Calculated properties

We ran G0W0@ωB97X-D3(BJ)//ωB97X-D3(BJ) on gaseous Sr(allyl)2 (name: bis(allyl)strontium) and found that its binding energy of occupied level 1 (counted from the highest, with levels of like energy grouped) is 7.3 eV.
When gaseous AlHFCl (name: chlorofluorohydridoaluminium) is calculated with G0W0@ωB97X-D3(BJ)//ωB97X-D3(BJ), the binding energy of occupied level 1 (counted from the highest, with levels of like energy grouped) is 12.4 eV.
When gaseous BCl2(NHtBu) (name: (tert-butylamino)dichloroborane) is calculated with G0W0@ωB97X-D3(BJ)//ωB97X-D3(BJ), the binding energy of occupied level 1 (counted from the highest, with levels of like energy grouped) is 10.1 eV, the binding energy of occupied level 2 (counted from the highest, with levels of like energy grouped) is 11.3 eV, the binding energy of occupied level 3 (counted from the highest, with levels of like energy grouped) is 11.7 eV, the binding energy of occupied level 4 (counted from the highest, with levels of like energy grouped) is 11.8 eV, the binding energy of occupied level 5 (counted from the highest, with levels of like energy grouped) is 12.5 eV and the binding energy of occupied level 6 (counted from the highest, with levels of like energy grouped) is 13.2 eV.
When gaseous W(C2H4)(CO)4 (name: tetracarbonyl(ethylene)tungsten) is calculated with G0W0@ωB97X-D3(BJ)//ωB97X-D3(BJ) (remark: not checked against measurements), the binding energy of occupied level 1 (counted from the highest, with levels of like energy grouped) is 7.7 eV, the binding energy of occupied level 2 (counted from the highest, with levels of like energy grouped) is 8.0 eV, the binding energy of occupied level 3 (counted from the highest, with levels of like energy grouped) is 8.7 eV, the binding energy of occupied level 4 (counted from the highest, with levels of like energy grouped) is 11.4 eV, the binding energy of occupied level 5 (counted from the highest, with levels of like energy grouped) is 13.6 eV and the binding energy of occupied level 6 (counted from the highest, with levels of like energy grouped) is 13.9 eV.
When gaseous SiF3(O2CH) (name: trifluoro(formato)silane) is calculated with G0W0@ωB97X-D3(BJ)//ωB97X-D3(BJ), the binding energy of occupied level 1 (counted from the highest, with levels of like energy grouped) is 12.3 eV, the binding energy of occupied level 2 (counted from the highest, with levels of like energy grouped) is 13.5 eV, the binding energy of occupied level 3 (counted from the highest, with levels of like energy grouped) is 14.7 eV, the binding energy of occupied level 4 (counted from the highest, with levels of like energy grouped) is 16.2 eV, the binding energy of occupied level 5 (counted from the highest, with levels of like energy grouped) is 16.5 eV and the binding energy of occupied level 6 (counted from the highest, with levels of like energy grouped) is 17.3 eV.
We ran G0W0@ωB97X-D3(BJ)//ωB97X-D3(BJ) on gaseous Mg(OH)(OEt) (name: ethoxo(hydroxo)magnesium) and found that its binding energy of occupied level 1 (counted from the highest, with levels of like energy grouped) is 9.8 eV.
When gaseous TiMe (name: methyltitanium) is calculated with G0W0@ωB97X-D3(BJ)//ωB97X-D3(BJ) (remark: not checked against measurements), the binding energy of occupied level 1 (counted from the highest, with levels of like energy grouped) is 6.4 eV, the binding energy of occupied level 2 (counted from the highest, with levels of like energy grouped) is 7.2 eV, the binding energy of occupied level 3 (counted from the highest, with levels of like energy grouped) is 8.8 eV, the binding energy of occupied level 4 (counted from the highest, with levels of like energy grouped) is 9.1 eV, the binding energy of occupied level 5 (counted from the highest, with levels of like energy grouped) is 12.9 eV and the binding energy of occupied level 6 (counted from the highest, with levels of like energy grouped) is 20.7 eV.
We ran G0W0@ωB97X-D3(BJ)//ωB97X-D3(BJ) on gaseous ZrH3Cl (name: chlorotrihydridozirconium) (remark: not checked against measurements) and found that its binding energy of occupied level 1 (counted from the highest, with levels of like energy grouped) is 11.2 eV, its binding energy of occupied level 2 (counted from the highest, with levels of like energy grouped) is 11.7 eV, its binding energy of occupied level 3 (counted from the highest, with levels of like energy grouped) is 12.6 eV, its binding energy of occupied level 4 (counted from the highest, with levels of like energy grouped) is 13.4 eV, its binding energy of occupied level 5 (counted from the highest, with levels of like energy grouped) is 24.8 eV and its binding energy of occupied level 6 (counted from the highest, with levels of like energy grouped) is 38.3 eV.